Within r2SCAN, Ta5Al3C in P6_3/mcm is found to have a formation energy of -0.4 eV per atom.

Ba3RhAu in P2_1/m was studied in r2SCAN, where its formation energy equals -0.4 eV per atom.

C4H6N4O4 in P-1 was studied in r2SCAN+rVV10, where its formation energy equals -0.4 eV per atom.

KPdPaTe3 in Cmcm was studied in r2SCAN+rVV10, where its formation energy equals -1.0 eV per atom.